HSE06 on r2SCAN geometries predicts that an O atom (bonded to 2 Ga and 1 Zn; 2.89 Å from the defect) at an O vacancy holding two H (charge +2; as one H on metal and a hydroxyl; the missing O was bonded to 1 Ga and 3 Zn; nearest metals Zn at 1.8 Å, Zn at 1.9 Å, Zn at 2.1 Å, Ga at 2.4 Å and In at 3.4 Å) in amorphous multicomponent oxide with In, Ga and Zn cations in a mole ratio of 1:2:1 (remark: such values missed their lab check; a learned potential made the glass) has a quadrupole coupling C_Q of ¹⁷O of 5.65 MHz.

DFT (r2SCAN) gives an O atom (bonded to 1 In, 1 Ga and 2 Zn; 2.97 Å from the defect) at an O vacancy holding one H (charge +1; as H on metal; the missing O was bonded to 1 In and 2 Zn; nearest metals Zn at 1.8 Å, In at 2.0 Å, Zn at 3.0 Å, Zn at 3.1 Å and Ga at 3.1 Å) in amorphous multicomponent oxide with In, Ga and Zn cations in a mole ratio of 1:1:4 (remark: such values missed their lab check; a learned potential made the glass; the sign means little, as η is near 1) a quadrupole coupling C_Q of ¹⁷O of -1.70 MHz and a field-gradient asymmetry η of 0.99.

HSE06 on r2SCAN geometries gives an O atom (bonded to 1 In, 1 Ga and 1 Zn at 1.83 to 2.12 Å) in a-InGaZnO4 at a low density of 5.24 g/cm³ (defect-free, quenched sample 5) (remark: such values missed their lab check; a learned potential made the glass) a quadrupole coupling C_Q of ¹⁷O of 5.87 MHz.

DFT (r2SCAN) predicts that an O atom (bonded to 3 Ga; 2.96 Å from the defect) at interstitial H (charge -1; as H on metal; nearest metals Ga at 1.6 Å, Ga at 2.2 Å, Ga at 2.5 Å, Ga at 2.6 Å and Ga at 3.2 Å) in Ga2O3 in the amorphous state (remark: such values missed their lab check; a learned potential made the glass; usually not the lowest form at this charge; includes a lasting rearrangement of the glass) has a quadrupole coupling C_Q of ¹⁷O of -5.00 MHz and a field-gradient asymmetry η of 0.89.